Calculated properties

MgVN2 (R-3m)
functional: r2SCAN meta-GGA
formation energy: -1.2 eV/atom

ordered Na0.5Li0.5AuPbTe2 (P2, No. 3), uniaxial strain ε = -3% along [100]
functional: r2SCAN meta-GGA
remark: without LO-TO splitting
highest zone-center phonon: 221 cm-1